{"formula": "Rb2LiVO4", "sg": "Cmc21", "case": "electron transport", "xc": "r²SCAN + spin-orbit coupling", "remark": "The electrons are so heavy that they may hop rather than move in bands, which the calculation assumes", "thermopower S with 1e+18 carriers/cm³ at 900 K [μV/K]": -842, "thermopower S with 1e+19 carriers/cm³ at 900 K [μV/K]": -644, "thermopower S with 1e+20 carriers/cm³ at 900 K [μV/K]": -445, "thermopower S with 1e+21 carriers/cm³ at 900 K [μV/K]": -246}
{"formula": "barium chromate (BaCrO4)", "sg": "Pnma", "case": "electron transport", "xc": "r²SCAN + spin-orbit coupling", "remark": "The electrons are so heavy that they may hop rather than move in bands, which the calculation assumes", "thermopower S with 1e+18 carriers/cm³ at 900 K [μV/K]": -880, "thermopower S with 1e+19 carriers/cm³ at 900 K [μV/K]": -682, "thermopower S with 1e+20 carriers/cm³ at 900 K [μV/K]": -483, "thermopower S with 1e+21 carriers/cm³ at 900 K [μV/K]": -284}